## 4H-SiC, S–S complex (S(C)–S(C)), 4H polytype, charge +1, Cs symmetry
RPBE at r2SCAN's lattice results
interatomic distance d_S–Si from the defect S, averaged over 3 adjacent Si atoms: 2.168 angstrom